| formula | symmetry | case | method | remark | result |
|---|---|---|---|---|---|
| GeSi2C3 | P3m1, #156 | - | vdW-DF-C09 | doubtful: it includes the strain energy of another functional's geometry | E_f -0.01 eV/atom |
| ordered Hf0.5Ti0.5Si | Pmc21, #26 | +4.5% biaxial strain in (001), no Poisson relaxation | LDA | - | theoretical electronic band gap 0.00 eV |